Calculated properties

Crystal & System & Method & Remark & Result \\
\hline
the intermediate in the aqueous cleavage of the Si-H bond of Si(GeH3)3-H (a cluster model of SiGe) by OH⁻ with N(CH3)4⁺ & 3 further explicit waters, etchant at 1 mol/L, its parts already together, associative path; at this point: adduct & ωB97M-V/SMD//B3LYP-D4 & - & Si-H Wiberg bond order (bond to the leaving group) 0.91; intrinsic atomic orbital charge on the central Si 0.58 e; intrinsic atomic orbital charge on the leaving H -0.14 e; Si-O Wiberg bond order (new bond) 0.51 \\
second transition state in the aqueous cleavage of the Si-H bond of Si(GeH3)3-H (a cluster model of SiGe) by F⁻ with NH4⁺ & 3 further explicit waters, etchant at 1 mol/L, its parts already together, associative path; at this point: Si-H breaks and H transfer & ωB97M-V/SMD//B3LYP-D4 & - & Si-H Wiberg bond order (bond to the leaving group) 0.26; intrinsic atomic orbital charge on the central Si 0.52 e; intrinsic atomic orbital charge on the leaving H -0.23 e \\
first transition state in the aqueous cleavage of the Si-H bond of Si(OH)-H on an edge of a ten-atom cage cut from silicon and capped with H, as on a (100) face (a cluster model of silicon) by NH2O⁻ & 3 further explicit waters, etchant at 1 mol/L, associative path; at this point: Si-O forms and H transfer & ωB97M-V/SMD//B3LYP-D4 & - & Si-H Wiberg bond order (bond to the leaving group) 0.89; intrinsic atomic orbital charge on the central Si 0.78 e; intrinsic atomic orbital charge on the leaving H -0.16 e; Si-O Wiberg bond order (forming bond) 0.15 \\
intermediate in the aqueous oxidation of the Si-H bond of Si(SiH3)F2-H (a cluster model of silicon) by peracetic acid with HF & 3 further explicit waters, etchant at 1 mol/L, its parts already together, multistep oxidation; at this point: adduct & ωB97M-V/SMD//B3LYP-D4 & - & Si-H Wiberg bond order (bond to the leaving group) 0.84; intrinsic atomic orbital charge on the central Si 1.31 e; intrinsic atomic orbital charge on the leaving H -0.20 e; Si-O Wiberg bond order (new bond) 0.46 \\
intermediate in the aqueous cleavage of the Si-H bond of Si(SiH3)3-H (a cluster model of silicon) by OH⁻ & 4 further explicit waters, etchant at 1 mol/L, associative path; at this point: adduct & ωB97M-V/SMD//B3LYP-D4 & - & Si-H Wiberg bond order (bond to the leaving group) 0.68; intrinsic atomic orbital charge on the central Si 0.26 e; intrinsic atomic orbital charge on the leaving H -0.29 e; Si-O Wiberg bond order (new bond) 0.35 \\
second transition state in the aqueous cleavage of the Si-H bond of Si(OH)-H on an edge of a ten-atom cage cut from silicon and capped with H, as on a (100) face (a cluster model of silicon) by F⁻ with NH4⁺ & 3 further explicit waters, etchant at 1 mol/L, its parts already together, associative path; at this point: Si-H breaks and H transfer & ωB97M-V/SMD//B3LYP-D4 & - & Si-H Wiberg bond order (bond to the leaving group) 0.27; intrinsic atomic orbital charge on the central Si 1.07 e; intrinsic atomic orbital charge on the leaving H -0.28 e \\
second transition state in the aqueous cleavage of the Si-H bond of Si(SiH3)3-H (a cluster model of silicon) by HF & 2 further explicit waters, etchant at 1 mol/L, associative path; at this point: Si-H breaks and 2 H transfers & ωB97M-V/SMD//B3LYP-D4 & - & Si-H Wiberg bond order (bond to the leaving group) 0.39; intrinsic atomic orbital charge on the central Si 0.52 e; intrinsic atomic orbital charge on the leaving H -0.28 e \\
first transition state in the aqueous oxidation of the Si-H bond of SiH(GeH3)(OH)-H (a cluster model of SiGe) by peracetic acid & 3 further explicit waters, etchant at 1 mol/L, multistep oxidation; at this point: Si-O forms and 2 H transfers & ωB97M-V/SMD//B3LYP-D4 & - & Si-H Wiberg bond order (bond to the leaving group) 0.88; intrinsic atomic orbital charge on the central Si 0.89 e; intrinsic atomic orbital charge on the leaving H -0.19 e; Si-O Wiberg bond order (forming bond) 0.36 \\
first transition state in the aqueous oxidation of the Si-H bond of Si(OSiH3)3-H (a cluster model of silicon's native oxide) by H2SO5 & 3 further explicit waters, etchant at 1 mol/L, its parts already together, multistep oxidation; at this point: Si-O forms and 2 H transfers & ωB97M-V/SMD//B3LYP-D4 & a structure keeps a stray imaginary mode & Si-H Wiberg bond order (bond to the leaving group) 0.85; intrinsic atomic orbital charge on the central Si 1.64 e; intrinsic atomic orbital charge on the leaving H -0.18 e; Si-O Wiberg bond order (forming bond) 0.22 \\
intermediate in the aqueous cleavage of the Si-H bond of SiH-H on an edge of a ten-atom cage cut from silicon and capped with H, as on a (100) face (a cluster model of silicon) by NH2O⁻ & 3 further explicit waters, etchant at 1 mol/L, associative path; at this point: adduct & ωB97M-V/SMD//B3LYP-D4 & - & Si-H Wiberg bond order (bond to the leaving group) 0.88; intrinsic atomic orbital charge on the central Si 0.53 e; intrinsic atomic orbital charge on the leaving H -0.17 e; Si-O Wiberg bond order (new bond) 0.38 \\
first transition state in the aqueous cleavage of the Si-H bond of Si(SiH3)2(OH)-H (a cluster model of silicon) by F⁻ with NH4⁺ & 3 further explicit waters, etchant at 1 mol/L, its parts already together, associative path; at this point: Si-F forms & ωB97M-V/SMD//B3LYP-D4 & - & Si-H Wiberg bond order (bond to the leaving group) 0.83; intrinsic atomic orbital charge on the central Si 0.75 e; intrinsic atomic orbital charge on the leaving H -0.25 e; Si-F Wiberg bond order (forming bond) 0.21 \\